Computed values

(010) europium borohydride surface (No. 60), terminated by 2 H, with Eu beneath / r2SCAN meta-GGA / outer atoms move out from slab middle (H) 0.27 Å
Hg2BeTe3 (Cmc21), interstitial Te / HSE06 hybrid DFT / transition level above valence band (+2/+1) 0.07 eV / transition level below conduction band (+2/+1) 1.15 eV / transition level above valence band (+1/0) 0.18 eV / transition level below conduction band (+1/0) 1.04 eV
wolframite-type scandium orthoniobate, missing scandium atom, at the defect's most favorable μ limit / r2SCAN with HSE06 band edges (remark: further charges may be stable) / formation energy with Fermi level in mid gap 2.68 eV
open-framework elemental silicon (Si24) (No. 63), indium substitutional, Wyckoff position 8f (0, 0.24, 0.05), at the chemical potential limit most favorable to the defect / r2SCAN with HSE06 band edges / formation energy with Fermi level at valence band top (charge 0) 1.59 eV / formation energy with Fermi level at valence band top (charge -1) 1.62 eV
Na2Ba2UO2S4 (P-1), O on S's site, site 2i at 0.1 0.2 0.62 / r2SCAN with HSE06 band edges / emission width at 300 K (electron capture at charge +1) 0.47 eV
Ca5Ag4Zn intermetallic (No. 123), (100) surface, terminated by 3 Ag (out of Ag4Zn), with 5 Ca beneath and, on the other side, terminated by AgZn (out of Ag4Zn), with 5 Ca beneath / r2SCAN meta-GGA / mean surface energy 0.85 J/m² / mean tensile surface stress averaged over directions -0.1 N/m
CaF2 (Fm-3m), O on F's site, in the growth that favours it most / r2SCAN with HSE06 band edges / formation energy with Fermi level in mid gap 1.10 eV
C20H10F2N2O2 (No. 2), missing oxygen atom, in equilibrium with the host's decomposition products / r2SCAN+rVV10 with HSE06 band edges (remark: Its formation energy is below zero at every Fermi level, so either the crystal takes up this defect in bulk, or a competing phase that would limit it isn't listed) / formation energy with Fermi level at valence band top (charge 0) -0.30 eV
orthorhombic CaTiO3 (Pnma), interstitial H / DD-RSH-CAM (remark: By its imaginary polar vibration the perfect crystal would distort at 0 K, and these numbers are for the undistorted form) / transition level above valence band (+1/0) 4.94 eV / transition level below conduction band (+1/0) 0.00 eV
HfZrO4 (Pc), Sr on Hf's site next to Ta on Hf's site, an ordered alloy / r2SCAN meta-GGA (remark: the host may rearrange around Sr_Hf–Ta_Hf(+1)) / binding energy (positive if they attract) (Sr_Hf(0) + Ta_Hf(+1) → Sr_Hf–Ta_Hf(+1)) 0.25 eV
strontium gallium niobium oxide Sr2GaNbO6 (No. 87), missing gallium atom / HSE06 hybrid DFT / transition level above valence band (+1/-3) 1.34 eV / transition level below conduction band (+1/-3) 3.62 eV
europium nickel silicide EuNi2Si2 (No. 139) / r2SCAN meta-GGA / net moment 0.00 μB per atom
(101) Y3Co4B4N3 surface (No. 139), Y-terminated, with Co, B, N and Y beneath / r2SCAN meta-GGA / work function 3.41 eV
Bi2WO6 (Pca21), Pb on Bi's site, site 4a at 0.02 0.08 0 / HSE06 hybrid DFT / transition level above valence band (+1/-1) 1.12 eV / transition level below conduction band (+1/-1) 2.24 eV
iron molybdenum sulfide FeMo3S4 (No. 2), neutral missing iron atom, iron chemical potential at its upper limit / r2SCAN meta-GGA / defect formation energy 0.17 eV
Sn0.63Hf0.37Se2 (P-3m1), random alloy / r2SCAN+rVV10 / mixing energy 40.9 meV/atom / interaction parameter 0.526 eV per shared site / density 6.31 g/cm³ / volume above Vegard's law 1.1 %
titanium aluminum carbide Ti8AlC4 (No. 87), Fe in dilute solid solution / r2SCAN meta-GGA (remark: it replaces Al) / heat of solution at saturation 1.19 eV / change of volume -2.7 Å³ per solute atom / solute moment 3.1 μB
K2CdO2 (Pbcn), Cd on K's site / r2SCAN with HSE06 band edges (remark: further charges may be stable) / transition level above valence band (+1/-1) 2.58 eV / transition level below conduction band (+1/-1) 0.15 eV
Sr2FeMoO6 (I4/m), (101) surface, ending in half a plane of Fe over O / r2SCAN meta-GGA / tensile surface stress averaged over directions -1.6 N/m
lanthanum tantalum oxide LaTa3O9 (No. 62), missing tantalum atom, 4a site (0, 0, 0), most favorable growth conditions for the defect / r2SCAN with HSE06 band edges / formation energy with Fermi level at valence band top (charge -4) 14.02 eV / formation energy with Fermi level at valence band top (charge -5) 15.53 eV
C5H10N7NaO2 (P-1), (010) surface, ending in H (out of CH) over CN, H, half a plane of N, C, CH, H, N, H, C, C (out of CH) and H / r2SCAN+rVV10 / tensile surface stress averaged over directions 0.0 N/m
La3ZnO (Imma), (101) surface, ending in La2Zn2 over La / r2SCAN+rVV10 / work function 2.48 eV
YCuTe2 (P3m1), Y vacancy, in the growth that favours it most / r2SCAN+rVV10 with HSE06 band edges (remark: further charges may be stable) / formation energy with Fermi level in mid gap 0.80 eV
W0.25Nb0.75 (Im-3m), random alloy / r2SCAN meta-GGA / volume 17.4 Å³ per atom